With r²SCAN, we obtain for Ga2Fe3Ti (P-3m1, No. 164) a volume of 13.2 Å³ per atom. Calculations on FeSi2P4 (Pnnm) with r²SCAN+rVV10 yield a volume of 15.7 Å³ per atom. With r²SCAN, we obtain for NbTi2Zr (P6/mmm, No. 191) a volume of 19.2 Å³ per atom. Calculations on Ni3NbP3 (Amm2, No. 38) with r²SCAN+rVV10 yield a volume of 12.7 Å³ per atom.